[r2SCAN+rVV10] Bi2S3 (space group R-3m), sheet, 2 layers: ionisation energy = 6.37 eV
[TPSS] SnGe4SeTe4(11-20) surface (space group R3m), thickness t = 8.4 Å: ionisation energy = 4.60 eV